DFT results

| Crystal | Space group | Case | Theory | Theoretical bandgap energy [eV] |
|---|---|---|---|---|
| HfZrCN | R3m | - | PBEsol | 0.00 |
| ordered Ge0.25Si0.75O2 | C2 | +1.6% biaxial strain in (001), no Poisson relaxation | LAK | 5.56 |